First-principles data

## aqueous-phase Ge–Si bond scission by HF + H3O⁺ in the SiGe model cluster Ge(SiH3)(OH)2-SiH3, associative reaction path, 1 M etchant as a preformed complex, 3 added explicit waters
ωB97M-V/SMD//B3LYP-D4 results
remark: this method missed its lab check; in ωB97M-V/SMD it lies below a neighboring minimum, so is no barrier from that side
ΔG(TS2, Ge–Si cleavage + H transfer) vs. separated reactants at 25 °C: 157.6 kJ/mol
G(TS3, 2 H transfers) − ΣG(isolated reactants) at 25 °C: 155.9 kJ/mol

## Si–Si bond rupture in aqueous medium with OH⁻ as the etching species (silicon represented by the cluster SiF3–SiH3), 3 additional explicit water molecules, 1 M etchant, associative mechanism
r²SCAN-D4/SMD//B3LYP-D4 results
remark: this method missed its lab check; in ωB97M-V/SMD it lies below a neighboring minimum, so is no barrier from that side
relative Gibbs energy of TS2 (2 H transfers, 25 °C, separated reactants = 0): 2.1 kJ/mol

## the aqueous cleavage of the Sn-O bond of Sn(OH)3-OGa(OH)2(H2O) (a cluster model of an oxide of In, Ga, Zn or Sn, such as IGZO or ITO) by HF with H3O⁺, 3 further explicit waters, etchant at 1 mol/L, its parts already together, a path on which the metal first binds the new group
ωB97M-V/C-PCM//B3LYP-D4 results
remark: this method missed its lab check; in ωB97M-V/SMD it lies below a neighboring minimum, so is no barrier from that side; includes the metal's uptake of water; the metal may hold too few waters; forms with a further bridge, which can be much lower, were left out
relative Gibbs energy of TS2 (2 H transfers, 25 °C, separated reactants = 0): -70.2 kJ/mol

## aqueous cleavage of the Si-N bond of Si(NH2)2F-NHSiH3 (a cluster model of silicon nitride) by H2O2 (keeping its O-O bond), 3 additional explicit water molecules, 1 M etchant, associative mechanism
ωB97M-V/SMD//B3LYP-D4 results
remark: this method missed its lab check; in ωB97M-V/SMD it lies below a neighboring minimum, so is no barrier from that side; a structure keeps a stray imaginary mode
G(TS2) − G(separated reactants) for H transfer at 25 °C: 49.1 kJ/mol

## aqueous cleavage of the Si-N bond of SiF3-NHSiH3 (a cluster model of silicon nitride) by acetic acid, 3 additional explicit water molecules, 1 M etchant, associative mechanism
ωB97M-V/C-PCM//B3LYP-D4 results
remark: this method missed its lab check; in ωB97M-V/SMD it lies below a neighboring minimum, so is no barrier from that side
G(TS2) − G(separated reactants) for H transfer at 25 °C: 21.9 kJ/mol
ΔG(TS3, H transfer) vs. separated reactants at 25 °C: 24.5 kJ/mol

## aqueous cleavage of the Si-O bond of Si(OSiH3)2(CH3)-OSiH3 (a cluster model of a low-k organosilicate) by water (helped by H2PO4⁻), 3 additional explicit water molecules, 1 M etchant, associative mechanism
LC-ωPBE-D3(BJ)/SMD//B3LYP-D4 results
remark: this method missed its lab check; in ωB97M-V/SMD it lies below a neighboring minimum, so is no barrier from that side
G(TS2) − G(separated reactants) for H transfer at 25 °C: 71.5 kJ/mol

## OH⁻-mediated Si–N bond scission in the SiCN model cluster Si(NH2)3-N(CH3)2 in water, 3 additional explicit water molecules, 1 M etchant, associative mechanism
LC-ωPBE-D3(BJ)/SMD//B3LYP-D4 results
remark: this method missed its lab check; in ωB97M-V/SMD it lies below a neighboring minimum, so is no barrier from that side
G(TS2) − G(separated reactants) for H transfer at 25 °C: 41.7 kJ/mol

## the aqueous cleavage of the Ge-F bond of [GeF5-F]²⁻ by water, 3 further explicit waters, in pure water, dissociative path
ωB97M-V/C-PCM//B3LYP-D4 results
remark: this method missed its lab check; in ωB97M-V/SMD it lies below a neighboring minimum, so is no barrier from that side; continuum solvation is poor at so high a charge
Gibbs free energy of TS2 (Ge–O bond formation) relative to the separated reactants at 25 °C: 92.8 kJ/mol